{"compound": "Ce3Al4Si6", "space_group": "#164", "method": "r²SCAN", "E_form [eV/atom]": -0.49}
{"compound": "BaS", "space_group": "#194", "method": "r²SCAN", "density [g/cm3]": 4.23, "energy relative to competing phases [meV/atom]": 104, "cohesive energy [eV/atom]": 4.82, "expt.": "BaS (Fm-3m): cohesive energy 918 kJ/mol (heats of formation); BaS (phase not stated): density 4.25 g/cm³ (cubic)"}
{"compound": "Na4AsI", "space_group": "#141", "method": "HSE06", "calculated band gap Eg [eV]": 1.32}
{"compound": "Ni7O8", "space_group": "#212", "method": "r2SCAN+U", "remark": "the magnetic order is undecided", "magnetic moment per atom [μB/atom]": 0.00}
{"compound": "LiPt2Sn", "space_group": "Fm-3m", "method": "r²SCAN", "magnetic moment per atom [μB/atom]": 0.00}
{"compound": "Tl3TaO4", "space_group": "Imm2", "method": "r²SCAN", "clamped-ion permittivity ε∞ computed with the r2SCAN functional": 4.30}
{"compound": "Ag2MnF6", "space_group": "#162", "method": "r2SCAN+U", "remark": "the magnetic order is undecided", "highest magnetic moment on any atom [μB]": 2.63, "Js [T]": 0.28, "magnetic energy difference ΔE = E_other − EFM (lowest-energy other order) [meV per magnetic atom]": 0.0}
{"compound": "PmSI", "space_group": "#59", "method": "rev-vdW-DF2", "density [g/cm3]": 4.65, "energy relative to competing phases [meV/atom]": 49}
{"compound": "ZnMn2OF4", "space_group": "#44", "system": "start: HSE06", "method": "spin-polarised G0W0 from HSE06 (with PBEsol+U's spin-orbit coupling added)", "HSE06+G0W0 band gap with spin-orbit coupling [eV]": 5.64, "energy separation between spin-up and spin-down conduction band minima from one-shot GW on HSE06 with spin-orbit interaction [eV]": 0.00, "separation between the CBM and the lowest empty d state in spin-orbit-corrected one-shot GW starting from HSE06 [eV]": 3.01}
{"compound": "Li2CoCl4", "space_group": "Cmmm", "method": "r2SCAN+rVV10", "cell volume per atom [Å³/atom]": 18.5}
{"compound": "V2O2F", "space_group": "C2/m", "method": "r2SCAN+rVV10", "density [g/cm3]": 4.86, "cohesive energy [eV/atom]": 6.01, "density of states at the Fermi energy [per eV per atom]": 0.128}
{"compound": "Ba2PrNbO6", "space_group": "#148", "method": "r²SCAN", "density [g/cm3]": 6.25, "energy relative to competing phases [meV/atom]": -19, "expt.": "Ba2PrNbO6 (Fm-3m): density 6.462 g/cm³"}
{"compound": "RbBaPdS7", "space_group": "#12", "method": "HSE06", "calculated band gap Eg [eV]": 1.64}
{"compound": "Hf5Al3N", "space_group": "#193", "method": "r²SCAN", "cell volume per atom [Å³/atom]": 17.6}
{"compound": "La2Ni2InH5", "space_group": "#127", "method": "r²SCAN", "magnetic moment per atom [μB/atom]": 0.00}
{"compound": "NaMnF3", "space_group": "Imma", "method": "r²SCAN", "density [g/cm3]": 3.46, "energy relative to competing phases [meV/atom]": 16, "cohesive energy [eV/atom]": 4.31, "expt.": "NaMnF3 (Pnma): density 3.508 g/cm³ (X-ray density)"}
{"compound": "NaNbS2", "space_group": "P63/mmc", "method": "rev-vdW-DF2", "magnetic moment per atom [μB/atom]": 0.00}
{"compound": "Lu2AgAuTe4", "space_group": "#4", "system": "gap: HSE06, wavelength: 589, thickness: 500", "method": "HSE06 (with PBE's spin-orbit coupling added)", "calculated Eg^dir − Eg (with SOC) [eV]": 0.00}
{"compound": "ThTi2N4", "space_group": "#13", "method": "r²SCAN", "density [g/cm3]": 6.85, "energy relative to competing phases [meV/atom]": 49, "cohesive energy [eV/atom]": 6.63}
{"compound": "smithsonite (ZnCO3)", "method": "G0W0 from r2SCAN", "calculated smallest vertical QP gap minus fundamental QP gap (G₀W₀ without e–h interaction) [eV]": 0.97}
{"compound": "LiAsF6", "space_group": "#148", "method": "GGA-PBE", "cell volume per atom [Å³/atom]": 13.1}
{"compound": "B2SeS", "space_group": "#160", "method": "an optimally tuned hybrid (PBE-based)", "tuned short-range exact-exchange mixing parameter [%]": 28.0, "Wannier spread Ω of the orbital used for tuning [Å²]": 1.90}
{"compound": "BiF3", "space_group": "#148", "method": "GGA-PBE", "density [g/cm3]": 2.45, "energy relative to competing phases [meV/atom]": 96, "cohesive energy [eV/atom]": 3.82, "expt.": "BiF3 (phase not stated): density 7.9 g/cm³, cohesive energy 3.47 eV per atom (heats of formation)"}
{"compound": "BiC6F3", "space_group": "#2", "method": "r2SCAN+rVV10", "bulk modulus K [GPa]": 95}